Computed values

At the r²SCAN+rVV10 and r²SCAN level, KHgSbS₃ [C2/c] shows an electron Fröhlich coupling constant of 2.37, a binding energy of the electron polaron of 49 meV, a polaron effective mass m*_p (electron) of 1.1 m_0, a hole Fröhlich parameter α_h of 3.41, a hole polaron stabilization energy of 71 meV and a mean longitudinal optical phonon energy of 20 meV.